Computed values

formula	space group	system	functional	remark	result
CrPdP	P-62m	(10-10) surface, 5.5 Å film	HSE06	-	electronic density of states near the Fermi level (within about 0.2 eV) 0.268 states/eV per atom; spin polarization around the Fermi energy 40.71 %; largest local spin magnetic moment μ_spin 3.635 Bohr magnetons
FeBi2SnO6	P21/c	(010) surface, 6.0 Å film	PBEsol	-	electron affinity χ 3.8 eV
MnHgTe2	R-3m	(11-20) facet, 5.7 Å thin film	HSE06	doubtful: it includes the strain energy of another functional's geometry	E_surf 0.3 J m-2
V6Mo	R-3	-	vdW-DF-cx	-	electronic density of states near the Fermi level (within about 0.2 eV) 1.481 states/eV per atom
Ca2SnO4	Pbam	Cu-for-Ca substitution, 1-in-8 replacement	HSE06	-	lattice constant a 5.719 Å; cell parameter along the b axis 9.798 Å; c-axis lattice parameter 3.208 Å; average distance from the impurity site to the 7 nearest atoms 2.343 Å; lattice volume change on a per-atom basis -1.344 %
YClBr2	C2/m	Se-for-Br substitution, 1-in-16 replacement	r2SCAN+D3(BJ)	-	total spin magnetic moment of the cell 1 Bohr magnetons; largest local spin magnetic moment μ_spin 0.694 Bohr magnetons
ZrNiSi	I4/mmm	-	HSE06	-	electronic density of states near the Fermi level (within about 0.2 eV) 0.436 states/eV per atom
SrRhGeSi2	I4mm	Cu substituting for Si, 1 in 10	PET-MAD-S 1.6 (machine-learned potential)	-	substitutional energy 0.9 eV
Sc6IrO12	R-3	neutral Ir self-interstitial, pure-element reservoirs, 38-atom supercell	r2SCAN	-	defect formation energy 2.1 eV
TaPd9Ga2	P4/mmm	-	r2SCAN	-	lattice constant a 3.910 Å; c-axis lattice parameter 11.67 Å
Nb2Mn3Al	P63/mmc	(10-10) facet, 12.5 Å thin film	HSE06	doubtful	work function 4.2 eV
GeSi3	Pm	Bi substituting for Ge (next to 3 Ge and 1 Si), 1 in 8	MS2	doubtful: it includes the strain energy of another functional's geometry	substitutional energy 1.7 eV
ZrNb2MoS8	P3m1	Ta-for-Nb substitution (site 1 of 2), 1-in-6 replacement	HSEsol	doubtful	total spin magnetic moment of the cell 5.038 Bohr magnetons
Al6C3N2	R-3m	Cd-for-Al substitution (next to 1 C and 3 N), 1-in-18 replacement	AM05	doubtful: it includes the strain energy of another functional's geometry	substitutional energy 2.8 eV
CoPtNiSi3	R3m	(11-20) facet, 5.6 Å thin film	HSE06	doubtful: the cells may differ in a second way, such as a distortion that only some of them made, so their differences needn't come from the stated change	electronic density of states near the Fermi level (within about 0.2 eV) 0.386 states/eV per atom
LiScTi2O6	Pmc21	Zn substituting for Li, 1 in 4	r2SCAN+rVV10	doubtful: it includes the strain energy of another functional's geometry	substitutional energy 2.8 eV